Computed values

polar Pca2_1 Hf0.5Zr0.5O2(111) slab between the (0001) faces of two ruthenium electrodes shorted together, 6 cation planes thick, ordered alloy, hcp Ru strained to fit the film, abrupt single-domain model, polarization counted from cubic fluorite, polarized from bottom to top, with one added O atom just under cation plane 6 from the bottom (by its place in the cubic fluorite), one per 45 Å², neutral cell by RPBE on r2SCAN+rVV10 geometries (remark: not checked against measurements; the added atom left the layer that it was put in) -> oxygen insertion energy referenced to O2 at 0 K, uncorrected -2.69 eV